DFT results

* AsFSr (space group Cmcm, #63): HSE12 calculated energy band gap 0.0 eV